Q: What does PBEsol give for TaLaSr2Se6 (space group R-3) (at the lattice parameters of Ba2LaTaSe6)?
A: The calculated minimum direct band gap is 0.717 eV.

Task: estimate the r2SCAN result for Sr4Ti3O10 (space group I4/mmm) (+0.8% biaxial strain in the (110) plane) (remark: without LO-TO splitting).
Answer: top zone-centre optical mode 716 cm-1